## monoclinic HfO2 (space group P21/c), F on O's site next to interstitial H, on the O site with 4 Hf neighbours at a mean 2.20 Å, net spin 1 μB at charge -1 and 0 μB at charge -2, in a metastable form at charge -1
r2SCAN meta-GGA results
remark: it has rearranged away from the named sites; one charge is never the lowest (negative U); such barriers missed their lab check, and real ones can be far lower
classical e⁻ capture barrier (CCD curve crossing, q_initial = -1): 0.13 eV